First-principles data

## CsDyHgTe3 in Cmcm, (010) surface
band alignment (HSE06, as a correction to r2SCAN+rVV10) results
margin for making hydrogen at pH 7 by HSE06: 2.70 eV
margin for making oxygen at pH 7 by HSE06: -2.24 eV
limiting margin for splitting neutral water by HSE06 at the most stable face: -2.24 eV